First-principles data

compound; space group; system; functional; result
ThPb; P4/mmm; -; HSE; "density of states within about 0.2 eV of the Fermi energy 0.289 states/eV per atom; ⟨vF⟩ 5.102 10⁵ m/s"
Mg3Y4Ag; P4/mmm; on the lattice of Mg3La4Ag; r²SCAN; density of states within about 0.2 eV of the Fermi energy 0.981 states/eV per atom
NbW; Amm2; +1.6% uniaxial strain along [001]; r²SCAN; "density of states within about 0.2 eV of the Fermi energy 0.634 states/eV per atom; energy difference ΔE with respect to the unstrained lattice 1.721 meV per atom; σ (uniaxial, tension positive) 2.466 GPa"
IrPt3; P4/nmm; -; r²SCAN; density of states within about 0.2 eV of the Fermi energy 1.389 states/eV per atom
NbCoPb; P-62m; -; r²SCAN; "density of states within about 0.2 eV of the Fermi energy 0.643 states/eV per atom; electron spin polarization in an energy window around EF 61.46 %; maximum site-projected spin moment 1.247 μ_B"
Cu2CdSnSeTe3; Cm; -; GGA-PBEsol; density of states within about 0.2 eV of the Fermi energy 0.068 states/eV per atom
Sc2GeAt2; R-3m; -2% biaxial strain in the (0001) plane; rev-vdW-DF2; "density of states within about 0.2 eV of the Fermi energy 0.213 states/eV per atom; energy difference ΔE with respect to the unstrained lattice 7.280 meV per atom; average in-plane normal stress (+ tensile, − compressive) -1.895 GPa"
Nb2MoSe4Te2; P3m1; -; OFR2; density of states within about 0.2 eV of the Fermi energy 0.795 states/eV per atom